Calculated properties

wurtzite Al0.67Sc0.33N doped with 16.7% Ga on the cation sites ((0001) epitaxial film, 0% biaxial strain, alloy modeled by one Al24Sc16Ga8N48 SQS) was studied in r2SCAN+rVV10, where its average Z*_Born(Al) for directions perpendicular to c equals 2.65 e, its average Born effective charge of Al, ∥ c equals 2.73 e, its average Z*_Born(Sc) for directions perpendicular to c equals 3.01 e, its average Born effective charge of Sc, ∥ c equals 3.27 e, its average Z*_Born(Ga) for directions perpendicular to c equals 2.66 e and its average Born effective charge of Ga, ∥ c equals 2.86 e. Within r2SCAN+rVV10, the reaction Ge-O + H2 → Ge-H + H-O of one molecule with one Ge-O bond in amorphous GeO2 (at one 1.74 Å bond picked as typical, with the attacked Ge bonded to 4 O, and the leaving O to 2 Ge at an angle of 126° to the bond) (remark: this method missed its lab check on reaction energies; a learned potential made the glass; reducing the cations instead may be far more favourable) is found to have a reaction Gibbs energy at 25 °C and 1 bar partial pressure of each gas of 0.83 eV, a reaction Gibbs energy at 400 °C and 1 bar partial pressure of each gas of 1.30 eV and a reaction Gibbs energy at 900 °C and 1 bar partial pressure of each gas of 1.94 eV. an isolated pair of neutral Hg and Pb atoms (lowest electronic state found, spin-unrestricted) was studied in scalar-relativistic r2SCAN, where its number of unpaired electrons (nα − nβ) at r = 0.45 Å equals 0.00, its number of unpaired electrons (nα − nβ) at r = 0.5 Å equals 0.00, its number of unpaired electrons (nα − nβ) at r = 0.7 Å equals 0.00, its number of unpaired electrons (nα − nβ) at r = 0.8 Å equals 0.00, its number of unpaired electrons (nα − nβ) at r = 0.9 Å equals 0.00 and its number of unpaired electrons (nα − nβ) at r = 1 Å equals 0.00. Within B3LYP-D4/C-PCM, the second transition state in the aqueous oxidation of the Si-Si bond of Si(OH)2F-SiH3 (a cluster model of silicon) by H2O2 (3 further explicit waters, etchant at 1 mol/L, multistep oxidation; at this point: Si-O forms, Si-Si breaks, O-O breaks and H transfer) is found to have an internuclear distance of the scissile Si–Si bond to the leaving group of 2.445 Å and an imaginary frequency (absolute value) of 474 1/cm. Within HSE06-D3(BJ) on r2SCAN+rVV10 geometries, a bilayer of α-In2Se3-type Ga2S3 (fourfold side up) on α-In2Se3-type Ga2S3 (fourfold side down) in AbBcA AcBbA stacking (sites lettered from the bottom, anions in capitals) (remark: not checked against measurements; sensitive to the layer spacing, which this method didn't relax) is found to have an energy measured from that of the AbBcA BaCcB stacking sequence of 101.98 meV per unit cell. Within rev-vdW-DF2, the reaction CH3CH(CH3)NC(CH3)O* → CH3C(CH3)NC(CH3)O* + H* on Cu(111) (remark: this method missed its lab check) is found to have an activation barrier relative to the adsorbed reactant of 1.30 eV. gaseous Ni(iPr-dad)2 (iPr-dad: 1,4-diisopropyl-1,4-diazabutadiene) was studied in PBE0-D3(BJ), where its shortest Ni–N(ligand) distance from the central Ni equals 1.973 Å, its maximum Ni-N bond length (center to ligand) equals 2.00 Å, its intrinsic atomic orbital charge of the central Ni atom equals 1.10 e and its Bader charge on the central Ni equals 1.05 e. the Nb-for-Ta substitution at a (11-20)-plane 180° domain wall in the R3c phase of LiTaO3 (Y-wall geometry, charge state 0, defect at (0.5, 0.5, 0.5) in the paraelectric parent's rhombohedral setting, one defect per 81 Å² of wall area) was studied in HSE06 on r2SCAN+rVV10 geometries (remark: not checked against measurements), where its energy barrier for the domain wall to step through the defect in the easier direction equals 0.124 eV, its activation energy of the single wall step that crosses the defect, taken in the harder direction equals 0.125 eV, its overall energy barrier for the domain wall to pass the defect, easier direction equals 0.160 eV, its overall barrier to wall passage through the defect, higher-barrier direction equals 0.162 eV and its ΔE‡ for motion of the undefected domain wall, same area of wall equals 0.099 eV.